First-principles data

formula	space group	system	theory	remark	result
monoclinic ZrSi2O6	No. 5	-	GGA-PBEsol	-	unit-cell parameter a 9.922 Å; cell parameter along the b axis 4.904 Å; cell length c 5.811 Å; ρ_calc 2.861 g cm⁻³; mean nearest-neighbor separation 1.662 Å; ∠(a, c) of the conventional cell 92.25 °
rock salt zinc telluride	-	-	GGA-PBE	-	density of states within about 0.2 eV of the Fermi energy 0.489 states/eV per atom; average Fermi velocity 6.497 10⁵ m/s
Ag3Cu2NiPb2	Amm2	-	GGA-PBEsol	-	average volume per atom 17 Å^3/atom
tetragonal HfWCN	No. 123	-	GGA-PBEsol	-	average volume per atom 11 Å^3/atom
Sr5Mo5Si6	Cm	-	HSE	doubtful: the step to a band edge, which was taken from another method's bands, may not hold here	computed bandgap 0.0 eV
trigonal Ba2SrSi6N2O12	No. 143	-	GLLB-SC	-	direction-averaged hole mass mh (harmonic mean) 2.229 m_e
monoclinic ordered Sc0.5Ga0.25Al0.25N	No. 8	-1.5% equibiaxial strain in (001)	CHGNet 0.3.0 (machine-learned potential)	-	average volume per atom 10 Å^3/atom
rhombohedral ZrSn3S8	No. 166	-	PW91	doubtful: it includes the strain energy of another functional's geometry	formation energy per atom -0.6 eV/atom
rhombohedral SbNi3O6	No. 146	-	PBE+U	-	average volume per atom 11 Å^3/atom
rhombohedral MnRu3	No. 166	-	GGA-PBE	not the ground state; doubtful: it includes the strain energy of another functional's geometry	formation energy per atom 0.4 eV/atom
cubic TiGeO4	No. 216	under 1.5 GPa pressure	B3PW91	-	computed bandgap 6.4 eV
trigonal MnFeCo	No. 156	-	SevenNet-0 (machine-learned potential)	-	formation energy per atom -0.1 eV/atom
trigonal Ga2InBi3	No. 164	-	PET-OMAD-S (machine-learned potential)	-	average volume per atom 27 Å^3/atom
hexagonal MoCrC2	No. 194	+1% equibiaxial strain in (0001)	GGA-PBEsol	doubtful: the average over energy may be far from the value at the Fermi level itself, and can even change the other way	density of states within about 0.2 eV of the Fermi energy 0.319 states/eV per atom
rhombohedral PbCdSeTe	No. 160	-3% uniaxial deformation along [11-20]	mBJ	-	computed bandgap 0.6 eV
HfNiSi2	Pmn21	+1.5% biaxial strain in the (001) plane, other dimensions held	GGA-PBEsol	-	mean nearest-neighbor separation 2.462 Å; minimum first-shell distance around Ni 2.380 Å; maximum first-shell bond length around nickel 2.589 Å